La1 Pd1 Pt1 Zn1 (space group R3m, rhombohedral) was studied in r2SCAN, where its number of 5d electrons per lanthanum atom in filled states equals 2.1, its EF-referenced center of mass of the occupied La 5d partial DOS equals -2.62 eV, its number of 4f electrons per lanthanum atom in filled states equals 0.2, its EF-referenced center of mass of the occupied La 4f partial DOS equals -2.26 eV, its number of 4d electrons per palladium atom in filled states equals 9.4 and its EF-referenced center of mass of the occupied Pd 4d partial DOS equals -3.05 eV.
Within r2SCAN, BaCu5GaP2 (space group P4/mmm) is found to have a product of resistivity and electron mean free path along the least favourable axis of 27.7 ×10⁻¹⁶ Ω m².
Within r2SCAN, P2 Se3 Si1 Y6 (space group C2/m, monoclinic) is found to have an enthalpy of formation of -1.88 eV atom⁻¹.
Hf5 Sc2 Zr5 (space group C2/m, monoclinic) was studied in r2SCAN, where its N(EF) including spin-orbit coupling equals 1.40 per eV per atom and its cohesive energy with SOC equals 5.43 eV atom⁻¹.
D022 HfAl3 (space group I4/mmm, tetragonal) was studied in r2SCAN, where its enthalpy of formation equals -0.42 eV atom⁻¹.
Within r2SCAN, Ge1 Sb1 Zr4 (space group P4/mcc, tetragonal) is found to have a G-modulus of 81.5 GPa, an elastic modulus (E) of 199 GPa, a Poisson ratio (ν) of 0.22, a ρ of 7.24 g/cm^3, a modulus of hydrostatic compression of 120 GPa and a universal anisotropy index A^U of 0.11.
Eu3 In1 O1 (space group Pm-3m, cubic) was studied in r2SCAN+rVV10, where its interband part of Im ε(ω) at a photon energy of 3 eV equals 6.8 and its interband part of Im ε(ω) at a photon energy of 5 eV equals 5.8.
Within r2SCAN+U, O9 Sr2 V3 (space group P21/c, monoclinic) is found to have a K/μ of 2.26, a compressional wave velocity of 5.82 km/s, a transverse sound velocity of 3.07 km/s, an average speed of sound of 3.43 km/s, a Debye temperature θD of 432 K and a minimum lattice thermal conductivity of 1.2 W/m·K.
ZrNiAl5 (space group P4/mmm) was studied in r2SCAN, where its Re εr at 633 nm wavelength equals 3.7 and its imaginary part of the dielectric function at 633 nm equals 19.
Si2SeS3 (space group Cm) was studied in r2SCAN+rVV10, where its C11 equals 19.9 GPa, its C12 equals 2.4 GPa, its C13 equals 5.1 GPa, its C22 equals 126 GPa, its C23 equals 1.4 GPa and its C33 equals 20.5 GPa.
Within r2SCAN, C5 Zr8 (space group P4332, cubic) is found to have a volume per atom of 16.2 Å3/atom.
Na2Co2(C2O4)3·2H2O (space group P21/c, monoclinic) was studied in r2SCAN+U+rVV10, where its electron DOS mass mde equals 9.6 mₑ, its Nc at room temperature equals 7.4e+20 cm⁻³, its E(next same-spin CB) − E(lowest CB) equals 0.00 eV, its hole effective mass mh* equals 30 mₑ, its hole DOS effective mass equals 13 mₑ and its 300 K effective density of valence-band states NV equals 1.2e+21 cm⁻³.
Within r2SCAN+rVV10, Na3Ce2ThSe6 (space group C2/m) is found to have an enthalpy of formation of -1.87 eV atom⁻¹.
Within r2SCAN, Al1 Ni4 Y1 (space group F-43m, cubic) is found to have an intraband plasma frequency of 3.37 eV, a Fermi velocity vF (rms) of 2.91 ×10⁵ m/s and a ρ0 × λ of 13.2 ×10⁻¹⁶ Ω m².
Ba3RhSn3 (space group C2/m) was studied in r2SCAN, where its number of 5p electrons per barium atom in filled states equals 6.0, its EF-referenced center of mass of the occupied Ba 5p partial DOS equals -13.98 eV, its number of 4d electrons per rhodium atom in filled states equals 8.6, its EF-referenced center of mass of the occupied Rh 4d partial DOS equals -1.95 eV, its number of 5s electrons per tin atom in filled states equals 1.6 and its EF-referenced center of mass of the occupied Sn 5s partial DOS equals -7.06 eV.
Mn2 Se2 Te1 (space group Immm, orthorhombic) was studied in r2SCAN, where its intraband plasma frequency equals 3.24 eV, its Fermi velocity vF (rms) equals 4.99 ×10⁵ m/s, its ρ0 × λ equals 25.2 ×10⁻¹⁶ Ω m², its minimum plasma frequency equals 2.60 eV, its largest principal plasma frequency equals 3.54 eV and its resistivity × MFP along the best axis equals 21.3 ×10⁻¹⁶ Ω m².
Within r2SCAN, Eu1 Ho2 S4 (space group Pnma, orthorhombic) is found to have an effective electron mass in the b direction of 0.37 mₑ, an electron effective mass along c of 0.75 mₑ and an electron mass parallel to the a-axis of 1.5 mₑ.
Ga5 Sn1 Ti4 (space group P4/m, tetragonal) was studied in r2SCAN, where its interband part of Im ε(ω) at a photon energy of 3 eV equals 15 and its interband part of Im ε(ω) at a photon energy of 5 eV equals 19.
Br6 Cs1 Ru1 Tl1 (space group P312, trigonal) was studied in r2SCAN+rVV10 shifted to the HSE06 gap, where its refractive index perpendicular to the c axis at 589 nm equals 0.37 and its refractive index along the c axis at 589 nm equals 2.03.
Within r2SCAN+rVV10, Au1 Ba2 Np1 S5 (space group Cmc21, orthorhombic) is found to have an enthalpy of formation of -1.71 eV atom⁻¹.
Ag2 F9 Hg1 K3 (space group C2/m, monoclinic) was studied in r2SCAN, where its volume per atom equals 16.6 Å3/atom.
Within r2SCAN, Ga1 S2 Se1 Y4 (space group P2/m, monoclinic) is found to have an unscreened Drude plasma frequency ħω_p of 3.63 eV, an unscreened plasma energy (minimum over polarisation directions) of 3.28 eV, a lowest volume plasmon energy Ep of 12.48 eV, a −ε′/ε″ (633 nm) of 0.00, an opaque-surface solar absorptance α_sol of 54 % and a luminous transmittance T_lum for a 10 nm thin film of 48 %.
Within HSE06, N2 Si5 Sr6 (space group Pmmn, orthorhombic) is found to have a calculated Eg of 0.00 eV.
F5 Fr1 Ni1 Pd1 (space group Imma, orthorhombic) was studied in r2SCAN+U, where its dNN(Pd–F) equals 1.97 Å, its dNN(Ni–F) equals 2.01 Å and its dNN(Fr–F) equals 3.01 Å.